{"formula": "In₂Ti₂O₇", "sg": "C2/m", "case": "(1 1 0) face, 15.6 Å film", "xc": "MS-B86bl", "EA [eV]": 3.73}
{"formula": "AgZnVO₄", "case": "slab model of the (100) surface, about 8 Å thick, with Se for the outermost O", "xc": "DFT (LDA)", "EA [eV]": 4.41}
{"formula": "Tl₂ZrBr₆", "sg": "C2/m", "case": "(0 0 1) face, 12.2 Å film", "xc": "TM", "EA [eV]": 3.91}
{"formula": "CoTeI", "case": "V(I) (q = 0) in a sheet, 36-atom cell", "xc": "DFT (PBEsol)", "remark": "doubtful", "EA [eV]": 4.44}
{"formula": "InAlO₃", "sg": "Pnma", "case": "(1 0 0) face, 5.2 Å film", "xc": "DFT (PBEsol)", "EA [eV]": 4.88}
{"formula": "LaYBi₂", "sg": "R-3m", "case": "(11-20) face, 4.5 Å film", "xc": "DFT (PBEsol)", "EA [eV]": 3.49}
{"formula": "Cd₃SSe₂", "sg": "Cc", "case": "(0 1 0) face, 19.1 Å film", "xc": "DFT (PBEsol)", "EA [eV]": 4.72}
{"formula": "vacancy-ordered double perovskite Rb₂HfCl₆", "sg": "Fm-3m", "case": "(1 1 1) face, 17.5 Å film", "xc": "DFT (PBEsol)", "EA [eV]": 2.78}
{"formula": "PbSn₄Se₅", "sg": "C2/m", "case": "(1 0 0) face, 6.1 Å film", "xc": "hybrid DFT (HSE06)", "remark": "doubtful: the cells may differ in a second way, such as a distortion that only some of them made, so their differences needn't come from the stated change", "EA [eV]": 4.01}
{"formula": "MgCu₂Se₂", "case": "slab model of the (11-20) surface, about 8 Å thick (on the ordered crystal's own axes), with Te for the outermost Se", "xc": "DFT (LDA)", "EA [eV]": 4.10}
{"formula": "RhPCl2", "sg": "P3m1", "case": "sheet, 3 layers", "xc": "HISS", "remark": "doubtful", "EA [eV]": 6.14}
{"formula": "rutile TiO₂", "case": "(1 1 0) face, 6.5 Å film", "xc": "hybrid DFT (HSE06)", "EA [eV]": 4.56, "lab value": "TiO2 (rutile, P42/mnm): electron affinity 3.9 eV (approximate)"}
{"formula": "HgZnS2", "case": "(100) film, about 10 Å thick (on the ordered crystal's own axes)", "xc": "PBEsol+D3", "EA [eV]": 4.28}
{"formula": "AgCuF3", "sg": "Pnma", "case": "(100) surface, 11.1 Å film", "xc": "DFT (r2SCAN)", "remark": "doubtful", "EA [eV]": 6.07}
{"formula": "ordered GaSe₀.₅S₀.₅", "sg": "Pm", "case": "2D form, 2 layers", "xc": "r2SCAN+D3(BJ)", "EA [eV]": 3.67}
{"formula": "CsRb₂LaF₆", "sg": "C2/m", "case": "(0 1 0) face, 10.5 Å film", "xc": "vdW-DF3-opt1", "EA [eV]": 2.32}